Computed values

Calculations on a (110) film of Cs2NaTiBr6 (about 8 Å thick, with I for the outermost Br) with r2SCAN yield a computed bandgap of 0.70 eV.

With HISS, we obtain for the (100) surface of CaMnRuSi2 in I-4m2 (4.0 Å film) a computed bandgap of 0.00 eV.

Calculations on an As_S center in BaAl2S2Se2 in Cccm (site fraction 1/8) with DD-r2SCANH yield a computed electronic gap between occupied and empty levels of 2.103 eV, a net μ_spin per cell of 1 μB and a max. atomic spin moment m_s of 0.365 μB.

With r2SCAN, we obtain for an O_N center in strontium rhodium platinum nitride Sr2RhPtN in P4/mmm (x_O = 25%) a D(E) averaged from about 0.4 eV below to about 0.4 eV above E_F of 0.315 states/eV per atom.

With r2SCAN+D3(BJ)-ATM, we obtain for a Hf_Nb center in KSrNb2O6F in Immm (site fraction 1/8) (remark: doubtful: the moment doesn't fit the electron count, so bands are partly filled on this k-mesh) a net μ_spin per cell of 0.556 μB and a max. atomic spin moment m_s of 0.248 μB.

With PBEsol, we obtain for the titanium tantalum nitride Ti4TaN4 in I4/m a cell volume per atom of 10.4 Å³/atom.

With PBEsol, we obtain for an intermetallic Sr6MgAg(100) slab in I4/mmm (thickness t = 11.4 Å) (remark: doubtful) a D(E) averaged from about 0.2 eV below to about 0.2 eV above E_F of 1.073 states/eV per atom.

Calculations on the (0001) surface of Pt7Au2 in P-31m (6.9 Å film) with TM (remark: doubtful: it includes the strain energy of another functional's geometry) yield a γ_surf of 2.07 J/m2.

With MS1, we obtain for a Br_O center (6-fold site) in barium magnesium oxide BaMg2O3 in Immm (x_Br = 16.7%) a computed widest DOS gap near the Fermi level E_F of 2.750 eV and a computed electronic gap between occupied and empty levels of 0.000 eV.

With HSE06+D3(BJ), we obtain for Sn2Se3 (tin sesquiselenide) in R-3m a computed bandgap of 0.00 eV.

Calculations on a V_Au^{0} center (site 7 of 7) in intermetallic SrPtAu11 in P-1 (26 atoms/cell) with r2SCAN yield an average nearest-neighbor outward relaxation at the defect site of -0.030 Å and a maximum change in position of a host atom of 0.194 Å.

Calculations on a Co_Ge center in L12 Ni3Ge (site fraction 1/8) with r2SCAN+rVV10 yield a D(E) averaged from about 0.4 eV below to about 0.4 eV above E_F of 0.678 states/eV per atom, a spin polarization near the Fermi level of -41.23 %, a net μ_spin per cell of 6.934 μB and a max. atomic spin moment m_s of 2.291 μB.

With HSE06, we obtain for an intermetallic V8Cr(101) slab in I4/mmm (thickness t = 5.6 Å) a computed bandgap of 0.00 eV.

With HSE06+D3, we obtain for the indium aluminum gallium selenide In2AlGa3Se6 in Cm a mean Ga–neighbor distance (4 nearest neighbors) of 2.486 Å and a mean Al–neighbor distance (4 nearest neighbors) of 2.482 Å.

Calculations on MoAl2Cu3 in C2 with HSE06 (remark: doubtful: the cell and its end members may not have kept one structure) yield a ΔE_mix vs. R32 MoAl5 and R32 MoCu5 of -12.46 meV/atom.

With PBEsol, we obtain for a (110) slab of scandium indium aluminum nitride Sc2InAlN4 in P4mm (thickness t = 8.9 Å) a γ_surf of 0.97 J/m2.

Calculations on a Fe_Co center in intermetallic Nb2Cr3Co in R-3m (site fraction 1/4) with GAM (remark: doubtful: the cells may be in different spin or electronic states, so their differences needn't come from the stated change) yield a D(E) averaged from about 0.4 eV below to about 0.4 eV above E_F of 1.024 states/eV per atom and a net μ_spin per cell of 12.98 μB.

With HSE06, we obtain for a neutral In vacancy in LaPd3In2 in P63/mmc (36-atom cell) a D(E) averaged from about 0.4 eV below to about 0.4 eV above E_F of 0.450 states/eV per atom.

With LDA, we obtain for a (001) slab of CaCO3 (calcium carbonate) in P-1 (thickness t = 6.2 Å) an electron affinity χ of 1.35 eV.

With PBEsol, we obtain for intermetallic Sc8FeCu2 in C2/m a min. optical phonon freq. at Γ (imag. as negative) of 60.54 cm-1.

With SOGGA, we obtain for a Ti2CSb(11-20) slab in P6_3/mmc (thickness t = 8.0 Å) an E_vac − E_F of 4.11 eV.

With PBEsol, we obtain for the hafnium zirconium iridium germanide HfZrIr6Ge8 in Cm a computed bandgap of 0.00 eV.

Calculations on a Pt_Pd center in scandium palladium phosphide ScPdP in P31m (site fraction 1/9) with r2SCAN (remark: doubtful: the average over energy may be far from the value at the Fermi level itself, and can even change the other way) yield a D(E) averaged from about 0.4 eV below to about 0.4 eV above E_F of 0.208 states/eV per atom.

With OFR2, we obtain for a neutral Ag vacancy in TiAg2Al9 in P4/mmm (48-atom cell) a D(E) averaged from about 0.4 eV below to about 0.4 eV above E_F of 0.409 states/eV per atom.